Simulation summary

formula & symmetry & method & net moment [μB per atom] \\
\hline
Cl4MoZn & #12 & r2SCAN+U+rVV10 & 0.67 \\
GeTa2Te4 & #64 & r2SCAN meta-GGA & 0.00 \\